{"compound": "Hf3Ti", "space_group": "P63/mmc", "method": "DFT-r2SCAN", "field gradient Vzz (Hf) [×10²¹ V/m²]": 9.39, "field gradient's asymmetry (Hf)": 0.00, "quadrupole coupling size (Hf) [MHz]": 765, "highest NQR line (Hf) [MHz]": 164, "field gradient Vzz (Ti) [×10²¹ V/m²]": 1.84, "field gradient's asymmetry (Ti)": 0.00}
{"compound": "NaNp2Cl8", "space_group": "#12", "method": "r²SCAN+U", "field gradient Vzz (Na) [×10²¹ V/m²]": -0.95, "field gradient's asymmetry (Na)": 0.56, "quadrupole coupling size (Na) [MHz]": 2.39, "highest NQR line (Na) [MHz]": 1.26}
{"compound": "La3RhSn3Ge2", "space_group": "#189", "method": "DFT-r2SCAN", "field gradient Vzz (La) [×10²¹ V/m²]": 3.38, "field gradient's asymmetry (La)": 0.05, "quadrupole coupling size (La) [MHz]": 16.8, "highest NQR line (La) [MHz]": 3.61, "field gradient Vzz (Rh) [×10²¹ V/m²]": 3.01, "field gradient's asymmetry (Rh)": 0.00}
{"compound": "C13H13OP", "space_group": "#7", "method": "r²SCAN+rVV10", "field gradient Vzz (P) [×10²¹ V/m²]": -1.13, "field gradient's asymmetry (P)": 0.79, "field gradient Vzz (O) [×10²¹ V/m²]": 8.49, "field gradient's asymmetry (O)": 0.07, "quadrupole coupling size (O) [MHz]": 5.25, "highest NQR line (O) [MHz]": 1.57}
{"compound": "ScRh2B3", "space_group": "#63", "method": "DFT-r2SCAN", "field gradient Vzz (Sc) [×10²¹ V/m²]": 0.52, "field gradient's asymmetry (Sc)": 0.58, "quadrupole coupling size (Sc) [MHz]": 2.78, "highest NQR line (Sc) [MHz]": 0.575}
{"compound": "La3YAu4", "space_group": "#123", "method": "DFT-r2SCAN", "field gradient Vzz (Y) [×10²¹ V/m²]": 2.99, "field gradient's asymmetry (Y)": 0.00}
{"compound": "La3Cu2Sn4", "space_group": "C2/m", "method": "DFT-r2SCAN", "field gradient Vzz (Cu) [×10²¹ V/m²]": 1.16, "field gradient's asymmetry (Cu)": 0.05, "quadrupole coupling size (Cu) [MHz]": 6.15, "highest NQR line (Cu) [MHz]": 3.08}
{"compound": "CsYPuI6", "space_group": "#149", "method": "r²SCAN+U", "field gradient Vzz (I) [×10²¹ V/m²]": -13.5, "field gradient's asymmetry (I)": 0.82, "quadrupole coupling size (I) [MHz]": 224, "highest NQR line (I) [MHz]": 61.1}
{"compound": "ZrPd6Au", "space_group": "#123", "method": "DFT-r2SCAN", "field gradient Vzz (Zr) [×10²¹ V/m²]": -4.03, "field gradient's asymmetry (Zr)": 0.00, "quadrupole coupling size (Zr) [MHz]": 17.2, "highest NQR line (Zr) [MHz]": 5.15}
{"compound": "ordered Ge0.5Si0.5", "space_group": "#187", "method": "DFT-r2SCAN", "field gradient Vzz (Ge) [×10²¹ V/m²]": 3.32, "field gradient's asymmetry (Ge)": 0.00, "quadrupole coupling size (Ge) [MHz]": 15.8, "highest NQR line (Ge) [MHz]": 2.63, "field gradient Vzz (Si) [×10²¹ V/m²]": -0.47, "field gradient's asymmetry (Si)": 0.00}
{"compound": "KCaCrBr6", "space_group": "#163", "method": "r²SCAN+U+rVV10", "field gradient Vzz (K) [×10²¹ V/m²]": -0.42, "field gradient's asymmetry (K)": 0.00, "quadrupole coupling size (K) [MHz]": 0.606, "highest NQR line (K) [MHz]": 0.303, "field gradient Vzz (Ca) [×10²¹ V/m²]": 1.07, "field gradient's asymmetry (Ca)": 0.00}
{"compound": "BaAgSe2", "space_group": "P4/mmm", "method": "r²SCAN+rVV10", "field gradient Vzz (Ag) [×10²¹ V/m²]": 6.84, "field gradient's asymmetry (Ag)": 0.00, "field gradient Vzz (Ba) [×10²¹ V/m²]": -3.29, "field gradient's asymmetry (Ba)": 0.00, "quadrupole coupling size (Ba) [MHz]": 18.8, "highest NQR line (Ba) [MHz]": 9.39}
{"compound": "Sc3Ni11Ge4", "space_group": "#194", "method": "DFT-r2SCAN", "field gradient Vzz (Sc) [×10²¹ V/m²]": 0.77, "field gradient's asymmetry (Sc)": 0.06, "quadrupole coupling size (Sc) [MHz]": 4.08, "highest NQR line (Sc) [MHz]": 0.873}
{"compound": "Tl3PaU3Te8", "space_group": "#166", "method": "r²SCAN+rVV10", "field gradient Vzz (Tl) [×10²¹ V/m²]": -2.12, "field gradient's asymmetry (Tl)": 0.46}
{"compound": "SrCrTi(PO4)3", "space_group": "#161", "method": "r²SCAN+U", "field gradient Vzz (P) [×10²¹ V/m²]": -1.59, "field gradient's asymmetry (P)": 0.80}
{"compound": "CaIn", "space_group": "Cmmm", "method": "DFT-r2SCAN", "field gradient Vzz (Ca) [×10²¹ V/m²]": 0.28, "field gradient's asymmetry (Ca)": 0.15, "quadrupole coupling size (Ca) [MHz]": 0.276, "highest NQR line (Ca) [MHz]": 0.059, "field gradient Vzz (In) [×10²¹ V/m²]": 4.58, "field gradient's asymmetry (In)": 0.47}